Relaxed structures from a DFT study of interstitial Li at the Ga core of the 90° Shockley partial in GaAs (F-43m)

They can include metastable forms and reference structures, such as a clean host or a free molecule. Learned potentials proposed many of the starting structures, and made any amorphous part.

The defect in the dipole's cell (As288Ga288Li, charge +1), relaxed in r2SCAN:
577
Lattice="19.6274 -19.6999 0.0151 21.968 19.6999 -0.0305 0 0 16.0337" pbc="T T T"
Ga 22.716 -15.993 0.01
As 15.679 -13.531 0.01
As 22.62 -13.537 0.007
Ga 18 -12.709 0.011
As 10.981 -10.252 0.021
As 17.969 -10.249 0.008
Ga 20.289 -9.434 0.006
As 20.325 -6.975 0.007
As 27.201 -6.993 -0.001
Ga 22.642 -6.153 0.003
Ga 29.504 -6.204 0.019
Ga 8.595 -6.121 0.016
Ga 15.704 -6.145 0.001
As 8.498 -3.662 0.014
As 15.834 -3.685 -0.003
As 22.766 -3.692 0.002
As 29.561 -3.746 0.012
Ga 3.804 -2.867 0.014
Ga 18.196 -2.87 0.002
Ga 25.086 -2.864 -0.007
As 18.542 -0.424 0.004
Ga 1.094 0.417 0.021
Ga 7.903 0.426 0.043
As 35.444 2.827 0.003
As 21.149 2.874 -0.003
As 14.374 3.015 -0.004
Ga 23.48 3.711 -0.006
Ga 37.755 3.712 -0.013
Ga 16.662 3.767 0.003
As 30.603 6.106 0.03
As 16.717 6.196 0.008
As 23.586 6.165 -0.002
Ga 19.013 6.997 -0.001
Ga 25.916 6.978 0.002
Ga 32.939 6.958 -0.001
As 12.133 9.411 -0.012
As 19.025 9.441 0.003
As 25.949 9.439 -0.002
Ga 14.43 10.205 0.027
Ga 21.323 10.267 -0.006
Ga 28.274 10.261 0.01
As 21.28 12.72 -0.01
As 28.246 12.726 -0.007
Ga 16.686 13.463 -0.009
Ga 23.582 13.543 -0.013
As 23.469 15.998 -0.023
Ga 18.846 16.798 -0.021
As 3.434 -0.417 0.08
Ga 30.588 3.62 0.085
As 14.403 12.643 0.069
Ga 31.871 -3.018 0.215
Ga 14 0.634 0.402
As 32.428 -0.628 0.724
Ga 11.652 0.603 1.313
As 34.721 -0.617 1.741
Ga 12.177 -6.061 1.943
As 12.236 -3.575 1.853
As 28.792 -0.476 1.948
Ga 24.333 0.428 1.932
As 10.976 2.925 1.892
Ga 8.701 7.009 1.945
As 16.979 -16.815 2.011
Ga 19.283 -15.983 2.015
As 19.168 -13.532 2.012
As 26.044 -13.504 1.987
Ga 14.471 -12.744 2.016
Ga 21.473 -12.713 2.009
As 14.467 -10.262 2.009
As 21.439 -10.259 2.007
As 28.306 -10.261 1.988
Ga 30.614 -9.51 2.002
Ga 9.817 -9.391 2.029
Ga 16.802 -9.434 2.014
Ga 23.74 -9.432 2.007
As 30.605 -7.083 2.008
As 16.841 -6.965 2.02
As 23.769 -6.981 2.006
As 9.827 -6.898 2.016
Ga 19.179 -6.153 2.012
Ga 26.074 -6.176 2.001
As 5.023 -3.668 2.025
As 19.309 -3.692 2.018
As 26.167 -3.719 1.998
Ga 35.104 -3.037 2.008
Ga 21.647 -2.857 2.002
Ga 28.47 -2.934 2.013
Ga 14.68 -2.837 1.985
As 21.978 -0.409 1.986
Ga 17.54 0.425 2.041
Ga 39.266 0.432 1.971
As 4.235 2.873 1.996
As 17.725 2.879 2.008
As 24.641 2.874 1.988
Ga 34.155 3.575 2.008
Ga 20.032 3.706 2.005
Ga 27.013 3.672 1.998
Ga 6.486 3.758 1.963
Ga 13.214 3.827 1.977
As 27.091 6.14 2
As 34.101 6.075 1.994
As 13.273 6.241 2.005
As 20.133 6.158 2.004
Ga 29.438 6.945 2.04
Ga 15.579 6.989 2.014
Ga 22.442 6.991 2.003
As 15.582 9.422 2.027
As 22.474 9.448 2.001
As 29.463 9.432 2.014
Ga 17.872 10.242 2.009
Ga 24.789 10.273 2.001
As 17.831 12.688 2.007
As 24.761 12.734 1.995
Ga 20.115 13.524 1.996
Ga 27.079 13.57 2.001
As 20.002 15.977 1.983
Ga 22.281 16.816 1.98
As 21.951 19.272 1.985
Ga 32.889 -6.304 2.115
Ga 7.343 -2.792 2.06
As 15.261 -0.433 2.134
Ga 4.647 0.426 2.058
As 31.709 2.772 2.138
As 32.853 -3.873 2.24
As 7.039 -0.336 2.185
Ga 31.035 0.397 2.454
As 11.766 -0.372 3.633
Ga 11.185 -2.762 3.915
As 38.07 -0.43 3.912
Ga 27.648 0.406 3.903
Ga 35.688 0.415 3.878
Ga 9.856 3.801 3.926
As 9.848 6.23 3.939
As 20.438 -16.823 4.016
Ga 22.728 -15.993 4.018
As 15.675 -13.542 4.015
As 22.617 -13.543 4.013
Ga 17.998 -12.717 4.014
Ga 24.906 -12.72 4.007
As 10.982 -10.261 4.026
As 17.971 -10.259 4.013
As 24.864 -10.275 4.007
Ga 27.159 -9.48 3.997
Ga 13.304 -9.39 4.005
Ga 20.29 -9.44 4.011
As 20.328 -6.982 4.011
As 27.158 -7.047 4.005
As 13.324 -6.9 3.984
Ga 29.466 -6.336 4.012
Ga 22.641 -6.154 4.007
Ga 15.682 -6.117 4.023
Ga 8.671 -6.004 4.026
As 29.459 -3.921 4.001
As 36.234 -3.769 4.031
As 22.761 -3.698 4.004
As 15.782 -3.649 4.037
As 8.696 -3.494 4.028
Ga 3.781 -2.877 4.017
Ga 18.166 -2.85 4.019
Ga 25.076 -2.877 3.999
As 3.444 -0.421 4.011
As 25.35 -0.423 3.974
Ga 1.124 0.423 3.99
Ga 20.888 0.424 4.027
As 28.151 2.829 4.025
As 14.291 2.872 3.96
As 21.161 2.874 4.005
As 35.414 2.858 3.995
As 7.574 2.997 3.986
Ga 16.587 3.689 4.007
Ga 23.493 3.706 3.996
Ga 37.752 3.7 3.977
As 16.684 6.141 4.014
As 23.599 6.167 4.001
Ga 32.941 6.945 4.008
Ga 12.136 7.018 4.007
Ga 18.985 6.964 4.007
Ga 25.93 6.989 4.002
As 12.129 9.443 4.01
As 19.012 9.415 4.007
As 25.971 9.459 4.001
Ga 14.438 10.195 4.039
Ga 21.31 10.252 4.005
Ga 28.301 10.301 4.009
As 21.271 12.707 4
As 28.305 12.786 3.998
Ga 16.687 13.481 4.019
Ga 23.572 13.533 3.996
As 23.453 15.987 3.985
Ga 18.848 16.818 3.979
As 18.54 -0.407 4.085
Ga 14.053 0.404 4.078
Ga 30.571 3.612 4.133
As 30.597 6.098 4.073
As 14.421 12.623 4.079
Ga 31.668 -3.045 4.243
Ga 8.066 0.607 4.279
As 31.154 -0.64 4.771
Ga 10.305 0.6 5.318
As 28.851 -0.624 5.762
As 34.775 -0.481 5.927
Ga 39.245 0.42 5.924
As 10.944 2.919 5.902
As 16.957 -16.824 6.014
Ga 19.268 -15.995 6.017
As 19.159 -13.54 6.02
As 26.043 -13.503 6.023
Ga 14.508 -12.701 6.019
Ga 21.466 -12.722 6.018
As 21.43 -10.266 6.018
As 28.308 -10.263 6.001
As 14.484 -10.233 6.007
Ga 30.609 -9.485 6.03
Ga 9.817 -9.394 6.029
Ga 16.817 -9.426 6.016
Ga 23.731 -9.443 6.009
As 30.602 -7.056 6.039
As 16.856 -6.966 6.012
As 23.755 -6.994 6.013
As 9.827 -6.902 6.027
Ga 19.189 -6.153 6.014
Ga 26.06 -6.206 6.011
Ga 12.173 -6.056 6.008
As 26.127 -3.759 6.012
As 4.996 -3.701 6.012
As 19.319 -3.697 6.011
As 12.227 -3.567 6.007
Ga 28.426 -3.029 5.986
Ga 21.656 -2.864 6.011
Ga 35.077 -2.945 6.018
Ga 7.301 -2.813 6.011
As 21.996 -0.417 6.022
Ga 4.465 0.416 6.049
Ga 24.313 0.439 5.999
As 4.231 2.878 6.01
As 17.702 2.866 6.013
As 24.624 2.884 6.009
Ga 13.232 3.717 5.971
Ga 20.02 3.691 6.005
Ga 26.98 3.7 6.002
Ga 34.234 3.691 6.037
Ga 6.494 3.758 6.013
As 20.126 6.149 6.01
As 13.259 6.163 5.992
As 27.079 6.161 6.014
As 34.154 6.154 6.011
Ga 8.707 7 5.961
Ga 15.557 6.961 6.019
Ga 22.438 6.978 6.005
Ga 29.422 6.973 6.049
As 15.575 9.401 6.039
As 22.47 9.435 6.006
As 29.457 9.45 6.022
Ga 17.869 10.221 6.012
Ga 24.785 10.257 6.004
As 17.838 12.666 6.01
As 24.75 12.716 5.998
Ga 20.115 13.529 6.001
Ga 27.065 13.545 5.996
As 20.003 15.986 5.988
Ga 22.284 16.825 5.988
As 21.969 19.285 5.958
Ga 32.897 -6.292 6.093
Ga 14.639 -2.788 6.06
As 6.746 -0.402 6.081
Ga 17.335 0.423 6.075
As 32.865 -3.859 6.173
As 14.941 -0.338 6.212
As 31.908 2.824 6.152
Ga 32.549 0.442 6.46
As 10.199 -0.388 7.635
Ga 10.809 -2.777 7.911
As 25.511 -0.422 7.94
Ga 27.903 0.418 7.898
Ga 35.928 0.391 7.881
Ga 9.869 3.773 7.916
As 20.426 -16.825 8.024
Ga 22.715 -15.994 8.021
As 15.679 -13.531 8.026
As 22.62 -13.538 8.022
Ga 18.001 -12.709 8.027
Ga 24.901 -12.677 8.012
As 10.981 -10.251 8.038
As 17.969 -10.249 8.025
As 24.877 -10.235 8.015
Ga 13.314 -9.416 8.015
Ga 20.289 -9.434 8.022
Ga 27.182 -9.442 8.006
As 20.325 -6.974 8.024
As 27.201 -6.994 8.017
As 13.354 -6.941 7.991
Ga 22.642 -6.152 8.02
Ga 29.504 -6.204 8.036
Ga 8.593 -6.12 8.031
Ga 15.704 -6.144 8.018
As 36.226 -3.795 8.004
As 8.5 -3.662 8.029
As 15.834 -3.687 8.013
As 22.765 -3.692 8.019
As 29.561 -3.746 8.03
Ga 3.804 -2.869 8.027
Ga 18.194 -2.869 8.02
Ga 25.086 -2.864 8.011
As 18.54 -0.424 8.02
As 38.224 -0.437 7.963
Ga 1.092 0.416 8.031
Ga 20.862 0.424 8.003
As 35.444 2.827 8.02
As 7.627 2.883 7.994
As 21.147 2.872 8.013
As 28.188 2.857 7.983
As 14.366 3 8.006
Ga 23.478 3.71 8.011
Ga 37.755 3.712 8.003
Ga 16.648 3.755 8.016
As 30.603 6.106 8.047
As 9.842 6.204 7.96
As 16.714 6.188 8.022
As 23.585 6.164 8.015
Ga 12.138 6.981 7.992
Ga 19.008 6.993 8.015
Ga 25.914 6.977 8.019
Ga 32.939 6.959 8.016
As 12.133 9.409 8.004
As 19.024 9.438 8.019
As 25.948 9.437 8.015
Ga 14.429 10.205 8.042
Ga 21.321 10.265 8.01
Ga 28.273 10.26 8.026
As 21.279 12.719 8.007
As 28.245 12.725 8.01
Ga 16.686 13.463 8.007
Ga 23.581 13.542 8.003
As 23.468 15.997 7.993
Ga 18.847 16.799 7.995
As 3.43 -0.419 8.08
Ga 7.907 0.407 8.053
Ga 30.588 3.621 8.102
As 14.403 12.643 8.085
Ga 31.871 -3.018 8.233
Ga 13.901 0.62 8.288
As 32.429 -0.628 8.741
Ga 11.655 0.613 9.306
As 34.722 -0.617 9.758
As 12.237 -3.566 9.869
Ga 24.332 0.427 9.95
As 10.976 2.928 9.898
As 16.979 -16.816 10.027
Ga 19.283 -15.984 10.03
As 19.169 -13.532 10.028
As 26.041 -13.502 10.001
Ga 14.472 -12.744 10.032
Ga 21.473 -12.713 10.024
As 14.467 -10.261 10.025
As 21.439 -10.259 10.023
As 28.306 -10.265 10.007
Ga 30.614 -9.512 10.018
Ga 9.817 -9.39 10.046
Ga 16.802 -9.434 10.032
Ga 23.74 -9.433 10.022
As 30.605 -7.085 10.025
As 16.841 -6.965 10.037
As 23.769 -6.981 10.022
As 9.827 -6.896 10.032
Ga 19.179 -6.153 10.03
Ga 26.074 -6.177 10.018
Ga 12.176 -6.052 9.961
As 5.016 -3.675 10.041
As 19.308 -3.691 10.035
As 26.167 -3.72 10.015
Ga 35.104 -3.037 10.024
Ga 21.646 -2.857 10.02
Ga 28.47 -2.934 10.03
Ga 14.683 -2.826 9.997
As 28.792 -0.476 9.966
As 21.976 -0.409 10.003
Ga 39.267 0.431 9.987
As 4.228 2.873 10.011
As 17.723 2.873 10.02
As 24.641 2.874 10.004
Ga 34.155 3.575 10.024
Ga 20.028 3.703 10.02
Ga 27.013 3.671 10.014
Ga 6.476 3.762 9.962
Ga 13.215 3.825 9.977
As 27.091 6.14 10.017
As 34.101 6.075 10.011
As 13.273 6.24 10.018
As 20.131 6.156 10.019
Ga 8.702 7.004 9.961
Ga 15.578 6.988 10.025
Ga 22.44 6.989 10.019
As 15.581 9.421 10.042
As 22.472 9.446 10.018
As 29.463 9.432 10.03
Ga 17.872 10.242 10.024
Ga 24.787 10.271 10.017
As 17.83 12.688 10.023
As 24.758 12.73 10.011
Ga 20.115 13.523 10.012
Ga 27.075 13.565 10.016
As 20.001 15.976 10
Ga 22.28 16.816 9.996
As 21.953 19.272 9.999
Ga 32.889 -6.305 10.132
Ga 7.337 -2.808 10.073
As 15.229 -0.416 10.066
Ga 4.612 0.424 10.065
Ga 17.518 0.418 10.051
Ga 29.438 6.945 10.057
As 6.988 -0.355 10.172
As 31.709 2.772 10.155
As 32.853 -3.874 10.256
Ga 31.035 0.397 10.471
As 11.76 -0.358 11.662
Ga 11.185 -2.762 11.932
As 38.071 -0.43 11.929
Ga 27.648 0.406 11.92
Ga 35.689 0.415 11.895
Ga 9.857 3.788 11.915
As 20.435 -16.824 12.033
Ga 22.724 -15.992 12.034
As 15.676 -13.542 12.031
As 22.615 -13.543 12.029
Ga 17.998 -12.718 12.03
Ga 24.904 -12.719 12.021
As 10.982 -10.262 12.042
As 17.971 -10.259 12.03
As 24.863 -10.274 12.024
Ga 27.159 -9.481 12.014
Ga 13.305 -9.391 12.021
Ga 20.29 -9.441 12.028
As 20.328 -6.983 12.028
As 27.158 -7.048 12.022
As 13.325 -6.9 11.999
Ga 29.466 -6.337 12.028
Ga 22.641 -6.154 12.024
Ga 15.682 -6.114 12.04
Ga 8.671 -6.006 12.042
As 29.46 -3.922 12.018
As 36.234 -3.77 12.048
As 22.762 -3.699 12.02
As 15.781 -3.645 12.049
As 8.694 -3.492 12.044
Ga 3.778 -2.879 12.034
Ga 18.165 -2.851 12.037
Ga 25.076 -2.877 12.015
As 3.435 -0.423 12.031
As 25.35 -0.423 11.99
Ga 1.117 0.421 12.01
Ga 14.099 0.401 12.035
Ga 20.883 0.424 12.041
As 28.151 2.829 12.041
As 14.295 2.878 11.97
As 21.161 2.874 12.02
As 35.415 2.858 12.012
As 7.557 3.02 11.999
Ga 16.595 3.695 12.016
Ga 23.494 3.706 12.012
Ga 37.752 3.7 11.994
As 16.685 6.145 12.027
As 9.846 6.219 11.961
As 23.599 6.167 12.017
Ga 32.941 6.945 12.024
Ga 12.134 7.014 12.016
Ga 18.987 6.966 12.022
Ga 25.93 6.989 12.018
As 12.128 9.439 12.027
As 19.012 9.416 12.024
As 25.971 9.459 12.017
Ga 21.31 10.252 12.022
Ga 28.302 10.3 12.026
As 21.27 12.706 12.016
As 28.304 12.786 12.015
Ga 16.686 13.48 12.035
Ga 23.571 13.531 12.012
As 23.451 15.985 12.002
Ga 18.848 16.817 11.996
As 18.531 -0.407 12.095
Ga 30.571 3.612 12.149
As 30.597 6.098 12.089
Ga 14.437 10.192 12.054
As 14.42 12.621 12.096
Ga 7.909 0.619 12.25
Ga 31.668 -3.046 12.26
As 31.154 -0.641 12.788
Ga 10.13 0.585 13.219
As 28.851 -0.624 13.779
As 34.775 -0.481 13.943
Ga 39.244 0.42 13.944
As 10.932 2.902 13.918
As 16.957 -16.824 14.032
Ga 19.268 -15.995 14.036
As 19.159 -13.54 14.038
As 26.039 -13.497 14.041
Ga 14.509 -12.702 14.035
Ga 21.466 -12.722 14.036
As 21.43 -10.267 14.035
As 28.308 -10.265 14.018
As 14.485 -10.235 14.022
Ga 30.608 -9.486 14.047
Ga 9.818 -9.396 14.046
Ga 16.817 -9.426 14.032
Ga 23.731 -9.444 14.027
As 16.856 -6.965 14.028
As 23.755 -6.994 14.03
As 9.827 -6.903 14.044
Ga 19.19 -6.154 14.031
Ga 26.06 -6.206 14.028
Ga 12.175 -6.066 14.024
As 26.127 -3.759 14.028
As 4.993 -3.701 14.03
As 19.32 -3.697 14.027
As 12.228 -3.574 14.022
Ga 28.426 -3.029 14.003
Ga 21.657 -2.864 14.027
Ga 35.077 -2.945 14.035
Ga 7.299 -2.82 14.026
As 21.994 -0.417 14.036
Ga 24.312 0.439 14.015
As 4.225 2.879 14.028
As 17.706 2.882 14.029
As 24.625 2.884 14.025
Ga 13.239 3.736 13.979
Ga 20.03 3.696 14.022
Ga 26.98 3.7 14.019
Ga 6.483 3.768 14.037
As 13.258 6.173 14.012
As 20.129 6.153 14.026
As 27.08 6.161 14.03
As 34.155 6.153 14.027
Ga 8.706 6.998 13.979
Ga 15.563 6.962 14.035
Ga 22.441 6.98 14.021
As 22.471 9.437 14.023
As 29.457 9.45 14.039
Ga 17.87 10.221 14.029
Ga 24.786 10.258 14.021
As 17.837 12.666 14.027
As 24.75 12.716 14.015
Ga 20.115 13.529 14.018
Ga 27.065 13.544 14.013
As 20.002 15.986 14.005
Ga 22.283 16.825 14.005
As 21.969 19.285 13.98
As 30.602 -7.057 14.056
Ga 32.897 -6.293 14.11
Ga 14.639 -2.796 14.075
As 6.725 -0.407 14.118
Ga 4.444 0.417 14.076
Ga 17.36 0.444 14.09
Ga 34.234 3.691 14.054
Ga 29.423 6.973 14.065
As 15.574 9.402 14.056
As 32.865 -3.859 14.19
As 14.953 -0.335 14.233
As 31.909 2.824 14.169
Li 12.404 0.661 14.412
Ga 32.55 0.442 14.477
As 10.204 -0.396 15.625
Ga 10.811 -2.795 15.928
Ga 27.903 0.418 15.914
Ga 35.927 0.391 15.898
Ga 9.874 3.772 15.947
As 20.427 -16.824 16.043
Ga 24.9 -12.676 16.035
As 24.877 -10.235 16.033
Ga 13.315 -9.42 16.031
Ga 27.182 -9.441 16.022
As 13.356 -6.946 16.008
As 36.225 -3.795 16.021
As 25.51 -0.422 15.956
As 38.222 -0.437 15.981
Ga 20.866 0.426 16.018
As 7.627 2.895 16.011
As 28.188 2.857 16
As 9.842 6.203 15.977
Ga 12.137 6.983 16.017
